DFT results

TiTaCu2Ge4 in P4mm, neutral Ta-on-Cu antisite, 32-atom cell, from the pure elements by r2SCAN+D3(BJ)-ATM+SOC → defect formation energy 1.45 eV
Cu2Cr3SbS8 in R-3m, neutral point defect S_Cu, 28-atom cell, from the pure elements by PBEsol → defect formation energy 2.30 eV
CuTi4InSe8 in I-4m2, neutral point defect In_Ti, 28-atom cell, from the pure elements by r2SCAN → defect formation energy 1.64 eV
BaZnGa in Pnma, neutral Ga-on-Zn antisite, 24-atom cell, from the pure elements by GAM (remark: doubtful: it includes the strain energy of another functional's geometry) → defect formation energy -0.54 eV
3C-BaOsO3, neutral point defect V_Os, 35-atom cell, from the pure elements by HSE06 (remark: doubtful: it includes the strain energy of another functional's geometry) → defect formation energy -1.65 eV
La3GeN in C2/m, neutral La vacancy (14-fold site), 30-atom cell, from the pure elements by PET-MAD-S 1.6 (machine-learned potential) → defect formation energy 1.18 eV
GaAlP2 in Pmm2, neutral P-on-Al antisite (site 1 of 2), 48-atom cell, from the pure elements by PBEsol → defect formation energy 2.87 eV
CsRbCa2Bi2 in P4mm, neutral Ca vacancy, 24-atom cell, from the pure elements by MS0 (remark: doubtful: it includes the strain energy of another functional's geometry) → defect formation energy 3.41 eV